According to PET-MAD-S 1.6 (machine-learned potential), the (100) surface of LaNiCuSi2 in I-4m2 (6.1 Å film) has a specific surface energy of 1.47 J/m^2.